Q: What does GGA-PBEsol give for the band of the O-H stretch of weakly hydrogen-bonded OH bonded to Si (the highest in wavenumber of 3 such; one mode per cell) at the reacting site after the step O-H* + HfI4 → O-HfI3* + HI on low-cristobalite SiO2(101) (single-silanol coverage: 4.9 nm⁻²) (A_cell = 1.6 nm²) (remark: not checked against measurements; the product may have lower forms; rough, from few k-points)?
A: The absolute IR intensity A per cell (E ∥ surface, both directions summed) is 450 km/mol.

Q: What does r2SCAN+rVV10 give for the band of the symmetric N-H stretch of weakly hydrogen-bonded NH2 bonded to Si (2 modes per cell) at the reacting site after the step N-H* + HfBr4 → N-HfBr3* + HBr on β-Si3N4(0001) (NH2: 6.0 nm⁻², NH: 6.0 nm⁻²) (A_cell = 1.5 nm²) (remark: not checked against measurements; the product may have lower forms)?
A: The integrated IR absorption intensity per cell, polarised along the surface normal is 29 km/mol.

Q: What does GGA-PBEsol give for the band of the symmetric Si-O stretch of O bonded to C and Si (the higher in wavenumber of 2 such; one mode per cell) at the reacting site after the step Si-H* + SiPh(OMe)3 → Si-SiPh(OMe)2* + MeOH on H/Si(100)-(2×1) at 1 ML coverage (one H on each dimerized Si) (A_cell = 1.2 nm²) (remark: not checked against measurements; the product may have lower forms)?
A: The integrated IR absorption intensity per cell, polarised along the surface normal is 0.7 km/mol.

Task: estimate the rev-vdW-DF2 result for the band of the antisymmetric B-H stretch of BH2 bonded to Ge (one mode per cell) at the reacting site after the step BH3(g) → BH2* + H* (at two bonded surface atoms (bare Ge and bare Ge)) on Ge(110) slab with H atoms on the remaining surface sites (A_cell = 1.4 nm²) (remark: not checked against measurements; the product may have lower forms).
Answer: integrated IR absorption intensity per cell, polarised along the surface normal 3.1 km/mol